First-principles data

the step in which adsorbed CH2C(CH)O and adsorbed O react to give adsorbed CH2C(C)O and adsorbed OH on Ru(10-11) was studied in rev-vdW-DF2, where its C–H distance in the transition state, breaking bond equals 1.40 Å, its H–O distance in the transition state, forming bond equals 1.22 Å, its ν‡ (magnitude of the imaginary frequency, fixed slab) equals 1398 cm^-1, its net QTAIM charge on the adsorbate in the transition state equals -1.57 e and its ΔZPE‡ (forward) equals -0.13 eV.